Simulation summary

[HISS] rhombohedral Al4MnNi2 (space group R-3m, #166), Cu substituting for Ni, 1 in 8: density of states within about 0.4 eV of the Fermi energy = 0.199 states/eV per atom, spin polarisation near the Fermi level = 23.06 %, total spin magnetic moment of the cell = 15.32 μ_B, maximum spin magnetic moment on a single atom = 3.898 μ_B